We ran r2SCAN+U on Be$_{4}$Al$_{5}$V$_{3}$O$_{16}$ in P2$_{1}$/m, #11 and found that its formation energy per atom is -3.1 eV per atom.
We ran r2SCAN+rVV10 on Mn2CrSbS6 in C2/c and found that its formation energy per atom is -0.8 eV per atom.
When Fe7(BF4)2F19 in R-3 is calculated with r2SCAN+U, the formation energy per atom is -2.6 eV per atom.
When Zn$_{3}$Mo$_{2}$N$_{4}$ in P3m1, #156 is calculated with DFT (r2SCAN), the formation energy per atom is -0.4 eV per atom.